At the r²SCAN level, IrSbTe [P21/c, no. 14] shows a volume of 23.2 Å³/atom. At the LDA level, CsNa2AsSe4 [I-42m, no. 121] shows a formation energy of -0.71 eV/atom. According to r²SCAN, Zr2N2O [C2/m, no. 12] (under biaxial strain of +1% in the (100) plane) has an energy relative to the unstrained cell of 2.652 meV/atom and a mean in-plane stress, positive in tension of 3.485 GPa. According to r²SCAN, NbTe [P63/mmc] (+1% biaxial strain in the (11-20) plane) has a volume of 23.8 Å³/atom. According to r²SCAN, Hg2MgO3 [Cmc21, no. 36] has a lowest optical phonon at the zone centre (negative if imaginary) of 33.08 cm⁻¹. At the B1WC level, coloradoite (HgTe) (under biaxial strain of -1% in the (110) plane) shows an energy relative to the unstrained cell of 1.784 meV/atom and a mean in-plane stress, positive in tension of -0.704 GPa. According to PET-OMat-S (machine-learned potential), Cu3AsS3Se [Amm2, no. 38] has a volume of 19.4 Å³/atom. According to MS2, ordered Cd0.25Hg0.75Te [Amm2, no. 38] (remark: doubtful: it includes the strain energy of another functional's geometry) has a formation energy of -0.22 eV/atom.